Calculated properties

crystal & system & theory & remark & quadrupole coupling C_Q of ²H [MHz] & field-gradient asymmetry η \\
\hline
non-crystalline InGaZnO$_4$ & H atom (neighbours Ga at 1.53 Å (which has 3 O), In at 2.28 Å (4 O); nearest O at 2.52 and 2.67 Å) at an O vacancy holding one H (charge -1; as H on metal; the missing O was bonded to 1 In, 1 Ga and 1 Zn; nearest metals In at 1.9 Å, Ga at 2.1 Å, Zn at 2.1 Å, Ga at 2.8 Å and Ga at 3.2 Å) & HSE06 on r²SCAN geometries & such values missed their lab check, which had only other elements; a learned potential made the glass; it may ionize in a larger cell; metals trap two of the electrons, and in HSE06 such forms are almost never as stable as charge +1 & 0.087 & 0.01 \\